First-principles data

Crystal  Space group  Case  Method  Remark  Result
free pair of neutral aluminum and palladium atoms  -  sign convention: + for a positive Pd end, state: lowest found  scalar-relativistic r2SCAN  -  dipole moment μ at an interatomic distance of 0.5 Å 0.71 D; dipole moment μ at an interatomic distance of 0.6 Å 2.22 D; dipole moment μ at an interatomic distance of 0.7 Å 1.11 D; dipole moment μ at an interatomic distance of 0.8 Å 1.99 D; dipole moment μ at an interatomic distance of 0.9 Å 3.44 D; dipole moment μ at an interatomic distance of 1 Å -0.39 D
the transition state of the gas-phase ligand exchange InCl3 + Si2H6 → InHCl2 + SiH3SiH2Cl  -  singlet path  ωB97X-D3(BJ)  -  absolute value of the imaginary frequency 333 cm-1; indium–silicon interatomic distance for the additional bond joining the reactants 3.09 Å; In–Si Mayer BO (additional inter-reactant bond) 0.17; sum of Hirshfeld atomic charges Σq over the fragment from reactant 1 -0.04 e
InGaZnO4 with an amorphous structure  -  O atom (bonded to 3 Ga at 1.84 to 1.96 Å), non-defective cell, melt-quench realization 7  HSE06 on r2SCAN geometries  such values missed their lab check; a learned potential made the glass  ¹⁷O QCC (C_Q) 5.02 MHz
the gas-phase ion-pair formation e⁻ + H2Se → SeH⁺ + H⁻ + e⁻  -  -  B2GP-PLYP-D3(BJ)//ωB97X-D3(BJ)  not checked against measurements  thermodynamic threshold energy at 0 K 12.41 eV
L12 scandium trialuminide  Pm-3m, No. 221  Zn_{Sc} center  r2SCAN  not checked against measurements  Ω_rel -1.1 Å3; biaxial strain coefficient of the formation energy, (001) plane, tensile strain positive 11 meV/%; strain derivative of the defect formation energy under uniaxial tension along [100] 4 meV/%
CO⁺ + MnH(CO) + 2e⁻ fragmentation channel of gas-phase MnH(CO)2 under electron impact  -  -  CCSD(T)//ωB97X-D3(BJ)  not checked against measurements; a ground state's spin is unsure; spin-contaminated  thermodynamic threshold energy at 0 K 14.65 eV
MoOI(ads) → MoO(ads) + I(ads) on hexagonal MoSi2(10-11) (Si termination)  -  -  rev-vdW-DF2  this method missed its lab check  ETS − EIS, with the adsorbed reactant as initial state 0.84 eV
amorphous SiO2 surface with OH at an areal density of 4.1 nm⁻²  -  C atom (in C3H8HfN; bonded to 3 H and C) of the adsorbed product of the step O-H* + (O)2Hf(NEtMe)2* → (O)3Hf(NEtMe)* + HNEtMe (earlier: Hf(NEtMe)4 binds at O-H and loses NEtMe as HNEtMe, then the grafted group loses NEtMe as HNEtMe to another O-H), coverage = 0.69/nm2  r2SCAN on r2SCAN+rVV10 geometries  one small patch, and a learned potential made the glass; the surface is metastable, as it has a lower form; the product may have lower forms  ground-state Bader charge of C 0.05 e; net Bader charge of the core-ionized carbon atom, core-hole charge included -1.07 e; Bader electron gain ΔN of the adsorbate in response to core ionization (overestimates the transferred charge) 0.10